First-principles data

| Formula | Symmetry | Case | Method | Substitution energy [eV] |
|---|---|---|---|---|
| Zr₄AuC₂As | P-6m2 | hafnium incorporated on the zirconium sublattice (Hf_Zr) (site 2 of 2), substitution level 1/16 | PBEsol | 0.00 |